Calculated properties

bismuth pyrotitanate (I-42d, No. 122) / r2SCAN+rVV10 / formation enthalpy -2.47 eV atom⁻¹
Al3Ge3Y (R-3, No. 148) / r2SCAN, with independent particles / extinction coefficient k of the film at 193 nm 2.57 / film RI at 193 nm 0.85 / layer thickness d (OD = 3, λ = 193 nm) 44 nm
CoSnZn2 (P42/mnm, No. 136) / DFT-r2SCAN / formation enthalpy 0.09 eV atom⁻¹
LuHfPt2Sn2 (I-42d) / r2SCAN, with independent particles / extinction coefficient k of the film at 193 nm 2.37 / film RI at 193 nm 1.94 / layer thickness d (OD = 3, λ = 193 nm) 44 nm
Cu4GdMn (F-43m, No. 216), (211) face / DFT-r2SCAN / specific surface energy 1.51 J m⁻²
AlO6ScTe (P-31c, No. 163) / DFT-r2SCAN / magnetization M 0.00 μB per atom
H4LiPd2 (Cmcm, No. 63) / DFT-r2SCAN / modulus of rigidity (G) 17 GPa / E 47 GPa
Al4Cu2Ru (R-3m, No. 166) / DFT-PBEsol / compression modulus 132 GPa
SnS (Pca21) / r2SCAN+rVV10 / magnetization M 0.00 μB per atom
ordered CaGdTiTa0.75Nb0.25O7 (P2/m, No. 10) / DFT-r2SCAN / compression modulus 180 GPa
BHf5Si3 (P63/mcm, No. 193), (21-30) face / DFT-r2SCAN / specific surface energy 2.15 J m⁻²
HfLuN2 (R-3m, No. 166) / DFT-r2SCAN / magnetization M 0.00 μB per atom
ordered GeTe0.75Se0.25 (R3m, No. 160), temperature: 900, bands: hse06, carriers: electrons, doping: 19 / strained cells' stresses (r2SCAN+rVV10) / input longitudinal modulus for the AMSET calculation 73 GPa
As2MgO6Ti (P3m1, No. 156) / DD-RSH-CAM with spin-orbit coupling / calculated electronic band gap 4.31 eV
F6GaLiRb2 (Fm-3m, No. 225) / DFT-r2SCAN / magnetization M 0.00 μB per atom
Bi4Ga4In6O21Sc2 (Cm, No. 8) / DFT-r2SCAN / smallest principal value of ħω_p 0.05 eV / flat-surface solar absorptance 55 % / T_vis (daylight, 10 nm thick film) 80 % / reflectivity at 633 nm 9 % / absolute reflectance anisotropy between polarizations at 633 nm 13 points / ⟨ε_2^inter⟩ (λ = 800–2500 nm) 0.9